First-principles data

Compound, Case, Theory, Remark, Result
"In-Ga-Zn oxide (amorphous, 3:1:2 metal atomic ratio)", "12 non-hydroxyl O atoms (those within 4 Å of the defect) at interstitial H (charge -1; as a hydroxyl; nearest metals Zn at 2.3 Å, Zn at 2.5 Å, In at 2.8 Å, In at 2.8 Å and Zn at 2.9 Å)", r2SCAN, "not checked against measurements; a learned potential made the glass; it may ionize in a larger cell; metals trap two of the electrons, and in HSE06 such forms are almost never as stable as charge +1; without the cell's charged background, about 0.2 eV higher per unit of positive charge", site-averaged initial-state O 1s CLBE shift relative to the same sites without the defect 0.04 eV
O2 molecule at an interstitial site in amorphous InGaZnO with an In:Ga:Zn ratio of 1:3:2, -, HSE06, "a learned potential made the glass; not checked against measurements, and a related check on crystals missed", standard deviation over sites beside voids of the effective correlation energy U 0.42 eV